DFT results

(101)-oriented scheelite-type barium tungstate surface
functional: r²SCAN+rVV10
specific surface energy: 0.68 J/m^2

(100)-oriented triclinic Ni2Pt3 surface (P-1)
functional: r²SCAN
specific surface energy: 1.71 J/m^2

(100)-oriented tetragonal IrIn3 surface (P4_2/mnm)
functional: RPBE
specific surface energy: 0.55 J/m^2

(101)-oriented tetragonal K3Ca2F7 surface (I4/mmm)
functional: r²SCAN+rVV10
remark: perhaps lowered by a distortion
specific surface energy: 0.42 J/m^2